Calculated properties

B3LYP-D4/C-PCM with no outer waters gives aqueous [Rh(OH)(H2O)5]²⁺ (octahedral, singlet) a bond length from Rh to hydroxide of 1.962 Å, a shortest bond length from Rh to water of 2.048 Å and a longest bond length from Rh to water of 2.132 Å.